{"formula": "K2CuIrH6", "sg": "#164", "case": "(11-20) facet, film 8.4 angstroms in thickness", "xc": "vdW-DF3-opt1", "ionization potential (IP) [eV]": 3.65}